According to SCAN, SnZr2SrBa2O9 in P-3m1 (remark: doubtful: it includes the strain energy of another functional's geometry) has a ΔH_f of -3.3 eV per atom.